Calculated properties

When S-decorated O vacancy near the interface of amorphous Al$_2$O$_3$ on amorphous SiO$_2$ (0.6 Å into the amorphous Al2O3 from interface 1) is calculated with HSE (remark: one site in one model; a metastable level; this method missed its lab check), the transition level above valence band of amorphous Al2O3 (+1/0) is 1.24 eV.